compound, case, theory, remark, "highest occupied electronic level measured from that of the polar Pca2_1 structure, with energies lined up at the anions [eV]", "CBM relative to the polar Pca21 phase's CBM, anion-aligned [eV]"
antipolar orthorhombic (Pbca) HfO2 with Se on 1.56% of the anion sites, "stress-free, Hf32O63Se cell", HSE06 on r²SCAN+rVV10 geometries, not checked against measurements, -0.04, -0.19
P21/c monoclinic phase of HfO2 with Sr dopants on 3.12% of cation sites and Ta co-dopants on 6.25%, "stress-free, one quasi-random Hf29Ta2SrO64 cell", HSE06 on r²SCAN+rVV10 geometries, not checked against measurements, -0.02, -0.02